HSE gives ScRhPdCd (F-43m) (remark: without LO-TO splitting) a highest-frequency Γ mode without LO–TO splitting of 210 cm^-1.

LDA gives full-Heusler Ba2AuSb a volume per atom of 32.4 Å3/atom.

r²SCAN gives Sr2PtNi3 (No. 166) (on the lattice of Sr2PtPd3) a N(E) within ~0.2 eV of E_F of 0.919 states/eV per atom.

r²SCAN gives CsRb3AuI2Cl (No. 6) an average nearest-neighbor distance around Rb (CN = 6) of 3.575 Å and an average nearest-neighbor distance around Cs (CN = 6) of 3.668 Å.

vdW-DF-C09 predicts that Cu3Au-type Pt3Sn (-0.5% biaxial strain in the (111) plane) has a lowest zone-center optical phonon frequency (negative if imaginary) of 87.75 cm^-1.

HSE gives Li3BrCl2 (Imm2) a theoretical energy gap of 6.33 eV.

GGA-PBEsol predicts that ScRh2NiB (No. 123) (+3% biaxial strain in the (110) plane) (remark: without LO-TO splitting) has a highest-frequency Γ mode without LO–TO splitting of 592 cm^-1.

GW (G0W0@r²SCAN) predicts that Pb4SnSTe4 (No. 166) has a theoretical minimum direct band gap of 0.671 eV.

PET-MAD-S 1.6+D3(BJ) (machine-learned potential) gives Cd2PAt (No. 122) an elastic stiffness c44 of 13.39 GPa, a Voigt-Reuss-Hill Poisson ratio ν_VRH of 0.369, a longitudinal sound velocity v_l (polycrystalline) of 2.888 km s⁻¹, a polycrystalline shear wave velocity of 1.317 km s⁻¹ and a θ_D from the mean sound velocity of 138.3 K.

BEEF-vdW predicts that Ru4GeSi3 (No. 146) has a lowest zone-center optical phonon frequency (negative if imaginary) of 145.2 cm^-1.

r²SCAN+D4 predicts that Li2RbPSe4 (No. 121) has a mean clamped-ion dielectric constant of 4.454 and a mean long-wavelength refractive index of 2.111.

HSE gives Zr2AuGa (No. 25) a theoretical energy gap of 0.00 eV.

MACE-MPA-0 (machine-learned potential) gives MnFe7N2 (I4/mmm) (remark: doubtful: the cell and its end members may not have kept one structure) a Mn4N–Fe4N mixing energy (Pm-3m endmembers as reference) of 15.94 meV per atom.

r²SCAN gives SrMg2O3 (No. 71) a ΔH_f of -2.96 eV per atom.

PET-OMat-S+D3(BJ) (machine-learned potential) predicts that MgV2I6 (C2/m) has a G_VRH of 12.52 GPa, a Young's modulus E in the Hill approximation of 31.73 GPa and a Voigt-Reuss-Hill Poisson ratio ν_VRH of 0.267.

SOGGA predicts that V2AlC MAX phase (No. 194) has a N(E) within ~0.2 eV of E_F of 0.542 states/eV per atom.

HSE predicts that KRbLaYTe4 (P2/m) (+0.8% biaxial strain in the (001) plane) has a longest La–X distance (X = first-shell neighbor) of 3.238 Å and a lattice strain Δd/d_0 of the (001) planes of -0.620 %.

HSE predicts that CuZr2Sb3 (No. 115) has a theoretical energy gap of 0.00 eV.

SevenNet-l3i5 (machine-learned potential) predicts that Si5CGe4 (No. 160) (-1% uniaxial strain along [0001]) has a volume per atom of 19.5 Å3/atom.

vdW-DF-cx gives HfNb2Se6 (No. 162) a theoretical energy gap of 0.00 eV.

HSE predicts that Ag2SiSe3 (No. 14) (-2.4% uniaxial strain along [010]) has a longest Si–X distance (X = first-shell neighbor) of 2.324 Å and a mean lateral strain ε_lat of 0.936 %.

HSE predicts that Ba3Sr (No. 65) has a ΔH_f of 0.01 eV per atom.

r²SCAN gives ZnCu6Si (No. 187) a volume per atom of 11.7 Å3/atom.

GGA-PBEsol gives Ba2Mg (No. 139) a B_0 of 12 GPa.

r²SCAN+rVV10 gives HfTiS4 (C2/c) a theoretical minimum direct band gap of 0.820 eV.

SevenNet-l3i5 (machine-learned potential) gives Mg2Zn2SnGeO8 (C2/m) (remark: without LO-TO splitting) a highest-frequency Γ mode without LO–TO splitting of 643 cm^-1.

PET-MAD-S 1.6 (machine-learned potential) predicts that Mo5GeSi4 (No. 123) (remark: without LO-TO splitting) has a highest-frequency Γ mode without LO–TO splitting of 305 cm^-1.

GGA-PBEsol gives ZrFeRhGa (No. 216) (at 12 GPa) a volume per atom of 13.5 Å3/atom.

PET-OMat-S (machine-learned potential) gives HfZrC (No. 31) (remark: without LO-TO splitting) a highest-frequency Γ mode without LO–TO splitting of 591 cm^-1.

r²SCAN-L predicts that WC-type ZrSe has a ΔH_f of -1.45 eV per atom.

r²SCAN+D4 predicts that KSe4S4 (I-4) has a ΔH_f of -0.15 eV per atom.

AK13 gives In2TeS (No. 31) (+2.4% uniaxial strain along [001]) a theoretical minimum direct band gap of 1.587 eV.